Simulation summary

When ordered Sn0.5Ge0.25Si0.25 in #25 is calculated with PBE, the lowest zone-center optical phonon frequency (negative if imaginary) is 55.22 cm⁻¹.

When Ag6InSn in P4/mmm is calculated with PET-OMat-S (machine-learned potential), the lowest zone-center optical phonon frequency (negative if imaginary) is 56.96 cm⁻¹.

We ran PBEsol on Al2PAs in R3m and found that its lowest zone-center optical phonon frequency (negative if imaginary) is 85.20 cm⁻¹.

When BaSnRu2O6 in #123 is calculated with SevenNet-l3i5 (machine-learned potential), the lowest zone-center optical phonon frequency (negative if imaginary) is -56.86 cm⁻¹.

When SrPbTi2O6 in #225 is calculated with PW91, the lowest zone-center optical phonon frequency (negative if imaginary) is -122.1 cm⁻¹.

We ran WC on ordered Ta0.5Nb0.5C in #123 (+0.75% uniaxial strain along [110]) and found that its lowest zone-center optical phonon frequency (negative if imaginary) is 175.5 cm⁻¹.

We ran PET-OMat-S (machine-learned potential) on HfWMoC2 in #160 and found that its lowest zone-center optical phonon frequency (negative if imaginary) is 93.23 cm⁻¹.

When RuNiSi in #216 is calculated with PBE, the lowest zone-center optical phonon frequency (negative if imaginary) is 209.3 cm⁻¹.

We ran GFN1-xTB (tight binding) on wurtzite GaN in P63mc (at 5 GPa) and found that its lowest zone-center optical phonon frequency (negative if imaginary) is 95.52 cm⁻¹.

When ScInSiS in #156 is calculated with vdW-DF-cx, the lowest zone-center optical phonon frequency (negative if imaginary) is 82.83 cm⁻¹.

We ran SevenNet-0 (machine-learned potential) on Ni3PdGe4 in #6 and found that its lowest zone-center optical phonon frequency (negative if imaginary) is 64.27 cm⁻¹.

When InB3Sb4 in #215 is calculated with RPBE+D3, the lowest zone-center optical phonon frequency (negative if imaginary) is 68.72 cm⁻¹.

When NiAs-type MnSe in P63/mmc (+1% uniaxial strain along [1-100], other dimensions held) is calculated with PET-OMat-S (machine-learned potential), the lowest zone-center optical phonon frequency (negative if imaginary) is 125.2 cm⁻¹.

We ran MACE-MPA-0 (machine-learned potential) on TiCrCN in #123 (remark: not the ground state) and found that its lowest zone-center optical phonon frequency (negative if imaginary) is 90.39 cm⁻¹.

We ran r²SCAN+rVV10 on YSc2N3 in #164 and found that its lowest zone-center optical phonon frequency (negative if imaginary) is 151.7 cm⁻¹.

We ran SevenNet-0 (machine-learned potential) on Fe2CoNi5 in Pmmm and found that its lowest zone-center optical phonon frequency (negative if imaginary) is 127.0 cm⁻¹.